tetragonal MgLaSn2 (space group #123)
functional: MACE-MPA-0 (machine-learned potential)
cell volume per atom: 26.8 A^3/atom

Ca2In3GaTe8 (space group Pm), +3.6% biaxial strain in the (010) plane, other dimensions held
functional: optPBE-vdW
strain-induced change in total energy: 16.33 meV atom⁻¹
mean in-plane stress σ∥ (positive = tensile): 1.885 GPa